Crystal; Case; Functional; Remark; Result
amorphous In-Ga-Zn oxide (In:Ga:Zn = 1:2:1); "O atom (neighbours Zn at 1.94 Å (which has 4 O), Ga at 1.99 Å (4 O), In at 2.10 Å (4 O), Zn at 2.11 Å (5 O); 2.41 Å from the defect) at an O vacancy (charge +2; the missing O was bonded to 1 In, 1 Ga and 1 Zn; nearest metals Zn at 2.5 Å, In at 2.8 Å, Ga at 2.9 Å, Ga at 3.2 Å and Zn at 3.3 Å)"; DFT-r2SCAN; "such values missed their lab check; a learned potential made the glass; the sign means little, as η is near 1"; "quadrupole coupling C_Q of ¹⁷O 1.86 MHz; field-gradient asymmetry η 0.96"
Pt_2 cluster on monolayer MoSe2; lowest form found, unreacted with the surface; rev-vdW-DF2; "the same calculation in r2SCAN+rVV10 missed its lab check; the flat form isn't level"; "binding energy per atom against isolated adatoms (positive if bound) 0.14 eV; energy to detach one atom as an isolated adatom 0.27 eV; energy per atom relative to the bulk metal 2.83 eV"